Calculated properties

formula & symmetry & system & theory & remark & result \\
\hline
intermetallic Hf3Zn2 & No. 123 & (101) surface, 12.7 Å thin film & HISS & doubtful: it includes the strain energy of another functional's geometry & surface energy σ 2.08 J/m² \\
SC16 GaAs & No. 205 & Ca_Ga defect, sublattice concentration 1/16 & DFT-PBEsol & - & ΔE_sub -0.67 eV \\
intermetallic Ag5In & No. 189 & Pb_In defect, sublattice concentration 1/6 & BLYP & doubtful: it includes the strain energy of another functional's geometry & ΔE_sub 0.46 eV \\
Zr3SSe5 & No. 156 & Va_S× defect, 36-atom supercell & r2SCAN+D3(BJ) & doubtful: the moment doesn't fit the electron count, so bands are partly filled on this k-mesh & net spin magnetisation per cell 1.226 μB; highest spin magnetic moment among all atomic sites 0.136 μB \\
sodium gold selenide NaAuSe2 & No. 14 & O_i× defect, 32-atom supercell & DD-RSH-CAM & - & theoretical maximum gap around the Fermi energy 1.635 eV; theoretical E_gap (HOMO-LUMO) 1.635 eV \\
intermetallic UPt & No. 63 & (001) surface, 6.0 Å thin film & DFT-PBEsol & - & mean NN distance 2.610 angstrom; vertical distance between the film's topmost and bottommost nuclei 3.851 angstrom; shortest nearest-neighbor distance 2.579 angstrom \\
cesium sodium arsenide Cs3Na3As2 & No. 166 & Li_i× defect, 32-atom supercell, referenced to the pure elements & r2SCAN+D3(BJ) & - & formation enthalpy 0.36 eV \\
intermetallic Ti5Co & No. 194 & - & DFT-PBEsol & - & wavenumber of the lowest-lying optical phonon at the Brillouin zone centre (negative if imaginary) 73.92 cm-1 \\
CdZrF6 & Fm-3m & (001) surface, 16.9 Å film & DFT-HSE06 & - & theoretical smallest direct gap 7.800 eV \\
intermetallic CrMnAl & No. 107 & - & DFT-HSE06 & - & DOS within ~0.4 eV of EF 0.436 states/eV per atom \\
AgGaTe2 & P-4m2 & neutral Ga interstitial, 32-atom cell, from the pure elements & DFT-r2SCAN & - & formation enthalpy 1.46 eV \\
CdHg2S2Se & No. 36 & Te_S defect, sublattice concentration 1/12 & r2SCAN+SOC & doubtful: it includes the strain energy of another functional's geometry & ΔE_sub 0.38 eV \\
TaAl6 & I4/mmm & - & EAM (force field) & doubtful: it relaxed to a cell whose proportions differ from the given one's by over 8% & elastic stiffness coefficient c44 22.64 GPa; Voigt-Reuss-Hill Poisson ratio ν_VRH 0.397; longitudinal sound speed in the polycrystalline material 3.986 km s⁻¹; aggregate shear-wave velocity VS 1.647 km s⁻¹; θD from elastic constants 216.1 K \\
intermetallic Pt2CuAl & No. 47 & Zn_Cu defect, sublattice concentration 1/8 & PET-MAD-S 1.6 (machine-learned potential) & - & ΔE_sub -0.67 eV \\
FeSeO & P21/c & - & DFT-HSE06 & - & theoretical bandgap 2.22 eV \\
intermetallic CoPt2Ni & - & (100) film, ~9 Å thick ({110} of the parent tetragonal lattice), outermost Pt replaced by Sn & PBEsol+DMFT & - & largest screened d-shell local moment in the paramagnetic phase 1.433 μB; largest unscreened (instantaneous) d-shell local moment 1.832 μB; quasiparticle mass enhancement 1/Z 2.474 \\
intermetallic RuPtNi2Al4 & No. 99 & - & optB88-vdW & - & DOS within ~0.4 eV of EF 0.395 states/eV per atom \\
monoclinic AlNbO4 & - & Ta_Al defect, sublattice concentration 1/6 & DFT-HSE06 & doubtful: a hybrid seldom loses a moment, so this one has probably kept a false state from its start & theoretical maximum gap around the Fermi energy 3.788 eV; theoretical E_gap (HOMO-LUMO) 1.685 eV; net spin magnetisation per cell 0.000 μB; highest spin magnetic moment among all atomic sites 0.447 μB \\
SiO2 & No. 36 & N_O defect (site 2 of 5), sublattice concentration 1/16 & DFT-HSE06 & - & ΔE_sub 5.36 eV \\
cobalt silicide Co3Si & No. 140 & (101) surface, 6.0 Å thin film & HSEsol & doubtful: it includes the strain energy of another functional's geometry & surface energy σ 1.63 J/m² \\
CoAuCu4Sn6 & P-3m1 & (10-10) surface, 3.5 Å film & DFT-r2SCAN & - & DOS within ~0.2 eV of EF 0.458 states/eV per atom; electron spin polarization in an energy window around EF -9.74 % \\
intermetallic Ta5Nb4Pt & No. 123 & - & PET-OMat-S (machine-learned potential) & without LO-TO splitting & highest optical phonon frequency at Γ 208 cm-1 \\
MgIrPtZn & F-43m & Pd substituting for Pt, 1 in 8 & BEEF-vdW & - & DOS within ~0.4 eV of EF 0.318 states/eV per atom \\
intermetallic Hf3Ru2Ir & No. 123 & Ru_Ir× defect, 24-atom supercell & DFT-HSE06 & - & DOS within ~0.4 eV of EF 0.344 states/eV per atom \\
vanadium niobium oxide VNbO4 & No. 88 & - & HISS & - & highest spin magnetic moment among all atomic sites 1.647 μB \\
Ba4SrB3N6 & No. 229 & - & DFT-HSE06 & - & DOS within ~0.4 eV of EF 0.389 states/eV per atom \\
intermetallic NbMo & - & (110) film, ca. 9 Å thick, outermost niobium exchanged for titanium & DFT-HSE06 & doubtful & DOS within ~0.2 eV of EF 0.872 states/eV per atom \\
magnesium cadmium zinc sulfide Mg2Cd2ZnS5 & No. 44 & - & DFT-PBEsol & - & wavenumber of the lowest-lying optical phonon at the Brillouin zone centre (negative if imaginary) 42.93 cm-1 \\
RuAl2 & I4/mmm & Pb substituting for Ru, 11.1% Pb & SCAN & doubtful & net spin magnetisation per cell 0.149 μB; highest spin magnetic moment among all atomic sites 0.025 μB \\
intermetallic TiNbZn4 & No. 216 & Ga_Zn defect, sublattice concentration 1/16 & DFT-HSE06 & - & DOS within ~0.4 eV of EF 0.689 states/eV per atom \\
rubidium mercury indium telluride RbHg2InTe4 & No. 23 & - & DFT-PBEsol & - & lattice parameter along the a axis 7.323 angstrom; lattice constant b 8.790 angstrom; lattice parameter c 9.228 angstrom \\
platinum palladium germanide PtPd2Ge4 & No. 166 & - & PET-MAD-S 1.6 (machine-learned potential) & - & shear modulus (VRH average) 32.39 GPa; VRH-averaged elastic modulus E 88.59 GPa; elastic stiffness coefficient c11 142.7 GPa; elastic stiffness coefficient c12 95.36 GPa; elastic stiffness coefficient c13 83.13 GPa; elastic stiffness coefficient c33 202.0 GPa \\